Simulation summary

With r2SCAN+rVV10, we obtain for the reaction O-H* + Cu(hfac)(vtms) → O-Cu(vtms)* + Hhfac (first ligand exchange; vtms = vinyltrimethylsilane) on hydroxylated HfO2 (monoclinic) (-111), 2.3 terminal + 2.3 bridging OH/nm^2 (1.31 nm² cell) a length of the new Cu-O bond in the product of 1.76 Å.